First-principles data

Crystal  Space group  Functional  E(VB) − E(VB−1) [eV]
C₁₃H₁₂HgN₈  P1̄  r2SCAN+rVV10  0.00
Rb₂C₃O₃N₃H  Cmcm  DFT (r2SCAN)  0.00
ZrSnSe3  C2/m  r2SCAN+rVV10  0.17
cesium zinc actinium fluoride (CsZnAcF₆)  Imma  DFT (r2SCAN)  0.22
Na4ScRh3O8  R-3m  DFT (r2SCAN)  0.19
C₈H₁₂Cl₆N₆O₂Sn  P1̄  r2SCAN+rVV10  0.10
sodium lithium magnesium fluoride (NaLiMgF₄)  Imma  DFT (r2SCAN)  0.00
actinium zinc nitride (AcZn₃N₃)  P6₃/m  DFT (r2SCAN)  0.85